* rhombohedral NaGeCl₃ in R3c: mBEEF ΔH_f -1.4 eV atom⁻¹